DFT results

When NaICl2 in #166 is calculated with r2SCAN+rVV10, the electron density of states mass is 0.84 m_e, the effective density of conduction states at 300 K is 1.9e+19 per cm³, the distance to the next conduction band is 3.24 eV, the hole mass is 2.0 m_e, the hole density of states mass is 3.5 m_e and the effective density of valence states at 300 K is 1.6e+20 per cm³.